## La2Ni2Zn (space group Cmmm)
r²SCAN results
shear elastic modulus: 18.8 GPa
Young modulus: 51.3 GPa
Poisson's ratio ν: 0.36
crystallographic density Dx: 7.15 g cm⁻³
bulk modulus −V(∂P/∂V): 61.1 GPa
universal anisotropy index (5G_V/GR + KV/KR − 6): 0.76